First-principles data

Calculations on a neutral scandium vacancy in Sc3SiC [Pm-3m, cubic] (40-atom cell, from the pure elements) with r2SCAN+D3(BJ) yield an E_f of 2.66 eV.

With optB88-vdW, we obtain for zirconium incorporated on the yttrium sublattice in YZnNiGe2 [I-4m2, tetragonal] (1 in 5) (remark: doubtful: it includes the strain energy of another functional's geometry) an energy of substitution of 1.29 eV.

Calculations on Au5SiSb [P4/mmm] with GGA-PBEsol (remark: doubtful) yield an electronic density of states near the Fermi level (within about 0.4 eV) of 0.275 states/eV per atom.

With rev-vdW-DF2, we obtain for HfSnS2Te2 [P2/m, monoclinic] a computed energy band gap of 0.00 eV.

Calculations on a (001) film of Rb2HgGeSe4 (about 14 Å thick (on the ordered crystal's own axes), with S for the outermost Se) with GGA-PBEsol yield a mean distance to the closest neighbouring atom of 2.601 Å, a geometric thickness (center to center of the outermost atoms) of 13.14 Å and a shortest interatomic distance between a substituted site and the remainder of the film of 2.176 Å.

Calculations on Pd4Sn [Fdd2] with GGA-PBEsol yield an average volume per atom of 15.7 Å^3/atom.

Calculations on chlorine incorporated on the selenium sublattice (site 3 of 5) in Hf2Pt2Se5Te3 [Pm, monoclinic] (1 in 10) with rVV10 yield an electronic density of states near the Fermi level (within about 0.4 eV) of 0.274 states/eV per atom.

With HSE, we obtain for Hg substituting for Zn in ScPt6Zn [P4/mmm] (1 in 4) an electronic density of states near the Fermi level (within about 0.4 eV) of 0.571 states/eV per atom.